{"compound": "3C-SiC", "system": "Se at the C position (Se_C), charge +1, 1 unpaired electron, no free-carrier scattering", "method": "r²SCAN + T-matrix and Boltzmann transport", "remark": "this method missed its lab check on dopants that give free carriers; the defect's scattering is probably a little low; leaves out scattering by the defect's spin or reorientation; may not be converged in the phonon mesh; sensitive to a small gap between the defect's levels", "lattice thermal conductivity κ_L (300 K, 1e17 defects/cm³) [W/(m K)]": 502, "phonon thermal conductivity at room temperature and a defect density of 1 × 10¹⁸ cm⁻³ [W/(m K)]": 479, "κ_L at room temperature with 1 × 10¹⁹ defects/cm³ [W/(m K)]": 388, "lattice contribution to the thermal conductivity at room temperature with 1 × 10²⁰ defects per cm³ [W/(m K)]": 218}